Calculated properties

BiRhTe (P213); DFT (r2SCAN) (remark: signs depend on the cell's orientation); piezo constant e14: -0.27 C m⁻²
LiK2BO3 (C2, #5), at a temperature of 300 K; DFT (r2SCAN); phonon thermal conductivity in the a direction inside one 100 nm grain: 1.1 W/mK; lattice thermal conductivity along the b axis within a single 100 nm grain: 0.87 W/mK; c-axis lattice thermal conductivity of a single 100 nm grain: 0.88 W/mK